Calculated properties

crystal, space group, theory, shear modulus [GPa], E [GPa], Poisson ratio (ν), ρ_calc [g/cm3], K [GPa], A^U, experiment
CaCuGa, Imm2, r²SCAN, 32.8, 83.7, 0.27, 4.93, 61.3, 0.36, -
Y₃Fe₇B₂, R3̄m, r²SCAN, 75.7, 187, 0.24, 6.62, 118, 0.03, -
ZnNb₄Te₈, F4̄3m, r²SCAN+rVV10, 33.9, 85.2, 0.26, 6.91, 58.6, 0.05, -
MgNiSi₂O₆, C2/c, r²SCAN+U, 82.7, 206, 0.24, 3.89, 125, 0.53, -
CeNiZn, P6̄2m, r²SCAN, 31.2, 83.5, 0.34, 8.12, 84.8, 0.82, -
RhIrTe4, P2/m, r²SCAN+rVV10, 25.6, 67.3, 0.32, 9.22, 55.5, 1.3, -
fairfieldite (Ca₂Mn(PO₄)₂·2H₂O), -, r²SCAN+U, 42.0, 108, 0.29, 3.11, 83.8, 0.49, "density = 3.095 g/cm³ (fairfieldite, single crystal, calculated from X-ray cell)"
BaCuFeF₇, C2, r²SCAN+U, 25.1, 66.8, 0.33, 4.93, 66.0, 0.88, -